Simulation summary

Q: What does PBEsol+SOC give for rhombohedral Ta-Mn-Be compound Ta2Mn3Be [R-3m]?
A: The DOS within ~0.2 eV of EF is 1.179 states/eV per atom.

Q: What does HSE03+SOC give for Ta2Mo3Ni [R-3m]?
A: The DOS within ~0.2 eV of EF is 0.983 states/eV per atom.

Q: What does mBEEF give for hexagonal Pt2AsTe [P-6m2]?
A: The DOS within ~0.2 eV of EF is 0.604 states/eV per atom and the ⟨vF⟩ is 5.504 10⁵ m/s.

Task: estimate the HSE06 result for Nb2TaMo3 [P2/m].
Answer: DOS within ~0.2 eV of EF 0.598 states/eV per atom

Task: estimate the rev-vdW-DF2 result for cubic Nb-W-Mo compound NbW2Mo [Fm-3m].
Answer: DOS within ~0.2 eV of EF 0.446 states/eV per atom, ⟨vF⟩ 7.842 10⁵ m/s, Hill-averaged shear modulus GH 119.3 GPa, polycrystalline Young's modulus (Hill) 312.6 GPa, elastic tensor component C11 468.8 GPa and elastic tensor component C12 175.9 GPa

Q: What does LDA give for rhombohedral MnCuF6 (manganese copper fluoride) [R-3] (keeping the MnAgF6 lattice)?
A: The DOS within ~0.2 eV of EF is 1.081 states/eV per atom, the spin polarisation of the electronic states near the Fermi level is 16.78 % and the maximum local spin moment is 2.451 μ_B.

Task: estimate the r²SCAN result for Mo2Pd5Ir [Amm2] (+2.25% shear strain between [100] and [001]).
Answer: DOS within ~0.2 eV of EF 0.725 states/eV per atom, E_strain 1.727 meV per atom and shearing stress (τ) 1.677 GPa

Task: estimate the HSE06 result for rhombohedral Ba-Zn-Al compound BaZn2Al [R-3m].
Answer: DOS within ~0.2 eV of EF 0.526 states/eV per atom, ⟨vF⟩ 6.151 10⁵ m/s, Hill-averaged shear modulus GH 19.26 GPa, polycrystalline Young's modulus (Hill) 49.66 GPa, elastic tensor component C11 82.72 GPa and elastic tensor component C12 27.14 GPa